| crystal | symmetry | case | theory | remark | result |
|---|---|---|---|---|---|
| HfZr2Co6Sn3 | Immm | - | hybrid DFT (HSE06) | - | ΔEf -0.5 eV/atom |
| wolframite InTaO4 | P2/c | sheared by +2.25% between the [100] and [010] axes | DFT (r2SCAN) | - | strain-induced change in total energy 1.436 meV/atom; shear stress τ 1.691 GPa |
| CdSnS2 | R-3m | in the PbSnS2 lattice | hybrid DFT (HSE06) | - | calculated direct gap Eg,dir 0.971 eV |
| Ti2In | Cmcm | - | HISS+SOC | - | density of states within about 0.2 eV of the Fermi energy 0.464 states/eV per atom |
| LaPdCuZn | R3m | -1.2% biaxial strain in the (11-20) plane | HISS | - | calculated VBM–CBM gap 0.0 eV |
| SrCuTeF | P4/nmm | ε_[100] = -1.2%, uniaxial | rev-vdW-DF2 | - | volume per atom 21 Å^3/atom |
| TaRuNiCu | Pmmm | - | MS0 | - | density of states within about 0.2 eV of the Fermi energy 0.266 states/eV per atom; average electron speed at the Fermi level 3.679 10⁵ m/s |
| CsKMg2As2 | P4mm | - | DFT-PBEsol | - | ΘD (elastic) 220.6 K |
| ordered In0.2Ga0.6Al0.2Sb | R3m | (0001)-plane biaxial strain: +2%, cell clamped out of plane | PET-OMat-S (machine-learned potential) | - | strain-induced change in total energy 7.642 meV/atom; mean in-plane stress σ∥ (positive = tensile) 1.893 GPa |
| Ca2In2S5 | P-3m1 | (0001)-plane biaxial strain: +1.6%, cell clamped out of plane | DFT (LDA) | - | calculated direct gap Eg,dir 0.366 eV |
| Sr2AuO4 | I4/mmm | - | DFT (r2SCAN) | without LO-TO splitting | highest-frequency Γ mode without LO–TO splitting 651 cm-1 |
| CdHg3Zn2Se6 | P3m1 | - | PET-MAD-S 1.6 (machine-learned potential) | - | volume per atom 27 Å^3/atom |